With r2SCAN+rVV10, we obtain for the band of the rock of CH3 bonded to N (the 3rd highest in wavenumber of 4 such; one mode per cell) at the reacting site before the step O-H* + O-SiMe2(NMe2)* → (O)2SiMe2* + HNMe2 (earlier: SiMe2(NMe2)2 binds at O-H and loses NMe2 as HNMe2) on OH-terminated amorphous SiO2 (4.1 OH nm⁻²) (1.5 nm² surface cell) (remark: not checked against measurements; one small patch, and a learned potential made the glass) an out-of-plane IR intensity per cell of 6.0 km/mol.
Calculations on the band of the Si-H stretch of SiH bonded to three Si (3 modes per cell) at the reacting site before the step N-H* + HfCl4 → N-HfCl3* + HCl on (NH2 + H)/Si(100)-(2×1) with one pair on every dimer and all pairs oriented alike along the row (1.2 nm² surface cell) with rev-vdW-DF2 (remark: not checked against measurements) yield an out-of-plane IR intensity per cell of 64 km/mol.
With rev-vdW-DF2, we obtain for the band of the Si-H stretch of SiH3 bonded to Ge (one mode per cell) at the reacting site before the step SiH3* → SiH* + H2(g) (at two bonded surface atoms (Ge-SiH3 and Ge-H)) on otherwise H-passivated (110) surface of Ge (1.4 nm² surface cell) (remark: not checked against measurements) an out-of-plane IR intensity per cell of 0.1 km/mol.
With DFT-PBEsol, we obtain for the band of the N-H stretch of NH bonded to Al and Hf (one mode per cell) at the reacting site after the step N-H* + Hf(NEtMe)4 → N-Hf(NEtMe)3* + HNEtMe on (10-10) surface of AlN with one NH2 group bonded to each outermost aluminum and one hydrogen atom to each outermost nitrogen (0.9 nm² surface cell) (remark: not checked against measurements; the product may have lower forms) an out-of-plane IR intensity per cell of 0.3 km/mol.
With DFT-PBEsol, we obtain for the band of the antisymmetric deformation of CH3 bonded to O (mixed with the antisymmetric deformation of CH3 bonded to C; 2 modes per cell) at the reacting site after the step N-H* + Hf(MeCp)2Me(OMe) → N-Hf(MeCp)2(OMe)* + CH4 on (0001) surface of β-Si3N4 bearing 6.0 NH2 and 6.0 NH per square nanometer (1.5 nm² surface cell) (remark: not checked against measurements; the product may have lower forms) an out-of-plane IR intensity per cell of 6.4 km/mol.
Calculations on the band of the O-H stretch of weakly hydrogen-bonded OH bonded to Hf (one mode per cell) at the reacting site after the step Mo(CO)6 → Mo(CO)5* + CO on hydroxylated monoclinic HfO2(-111), with 2.3 terminal OH and 2.3 bridging OH per nm² (1.3 nm² cell) with rev-vdW-DF2 (remark: not checked against measurements; the product may have lower forms) yield an out-of-plane IR intensity per cell of 8.4 km/mol.